{"formula": "InGaN2", "case": "(11-20) film, about 8 Å thick (on the ordered crystal's own axes), with Al for the outermost In", "xc": "DFT (PBE)", "electron affinity [eV]": 4.6}